First-principles data

| Compound | Space group | Method | Crystallographic density D_x [g/cm3] | Energy above the convex hull of competing phases [meV atom⁻¹] | Cohesive energy per atom [eV atom⁻¹] |
|---|---|---|---|---|---|
| As9 F1 | P-3 | r2SCAN+rVV10 | 3.89 | 47 | 3.10 |